DFT results

| compound | system | method | remark | nuclear quadrupole coupling constant C_Q of ¹⁷O [MHz] |
|---|---|---|---|---|
| a-InGaZnO (In:Ga:Zn = 1:2:1) | O atom (bonded to 2 Ga and 1 Zn at 1.83 to 2.02 Å), defect-free, quenched sample 2 | LAK on r2SCAN geometries | such values missed their lab check; a learned potential made the glass | 4.32 |